With ωB97X-D3(BJ), we obtain for Pt(CH3)2(CO) + HCl → PtH(CH3)2Cl(CO) (gas phase, oxidative addition) (remark: a species has a lower, rearranged form) a Hirshfeld (stockholder) charge of platinum in the product of 0.40 e. Calculations on PtCl2(CO)2 + SiH2Cl2 → PtH(SiHCl2)Cl2(CO)2 (gas phase, oxidative addition) with ωB97X-D3(BJ) yield a Hirshfeld (stockholder) charge of platinum in the product of 0.34 e. With ωB97X-D3(BJ), we obtain for Pt(CH3)2 + HCl → PtH(CH3)2Cl (gas phase, oxidative addition) a Hirshfeld (stockholder) charge of platinum in the product of 0.42 e. Calculations on the gas-phase oxidative addition Pt(CH3)2 + H2O → PtH(CH3)2(OH) with ωB97X-D3(BJ) yield a Hirshfeld (stockholder) charge of platinum in the product of 0.45 e. Calculations on Pt(CH3)2 + SiH2Cl2 → PtH(SiHCl2)(CH3)2 (gas phase, oxidative addition) with ωB97X-D3(BJ) (remark: a species has a lower, rearranged form; the bond is only partly broken in the product) yield a Hirshfeld (stockholder) charge of platinum in the product of 0.23 e. Calculations on PtCl2(CO) + N2H4 → Pt(NH2)2Cl2(CO) (gas phase, oxidative addition) with ωB97X-D3(BJ) yield a Hirshfeld (stockholder) charge of platinum in the product of 0.55 e. With ωB97X-D3(BJ), we obtain for Pt(CH3)2 + HI → PtH(CH3)2I (gas phase, oxidative addition) a Hirshfeld (stockholder) charge of platinum in the product of 0.37 e. Calculations on PtCl2(CO) + H2 → PtH2Cl2(CO) (gas phase, oxidative addition) with ωB97X-D3(BJ) (remark: a species has a lower, rearranged form) yield a Hirshfeld (stockholder) charge of platinum in the product of 0.40 e.